## (2×1)-O phase on Mo(110), with half a monolayer of O in threefold hollow sites, one impact of a neutral 25 eV Kr atom, normal incidence at 0 K, aimed 0.1 Å off the highest Mo, the path missing an O 1.1 Å above the top by 1.77 Å and a second O 1.1 Å above the top by 1.78 Å
r²SCAN molecular dynamics results
remark: one trajectory, not a mean
maximum depth d_max of Kr below the topmost host atom (negative above it): -1.51 Å
smallest projectile–Mo internuclear distance during the collision: 1.75 Å
smallest projectile–O internuclear distance during the collision: 2.18 Å
largest recoil energy imparted to any one molybdenum atom of the target: 13.60 eV
largest recoil energy imparted to any one oxygen atom of the target: 0.71 eV